Mo substituting for Ni at the coincidence interface of NiAl(110) with O-terminated α-quartz SiO2(0001), one solute atom per 1.74 nm², matched at 15:8 surface cells, rotated by 30°, SiO2 strained by 2.9% and 0.8% by r²SCAN (remark: not checked against measurements; an idealized interface, with no sites tried inside the SiO2; the partner has distorted; the conductor would break within itself first; the fracture surfaces are metastable; the bare oxygen-rich face may have a lower form) => free-surface segregation energy from a substitutional site in bulk NiAl (negative if bound), solute on the NiAl fracture surface -0.98 eV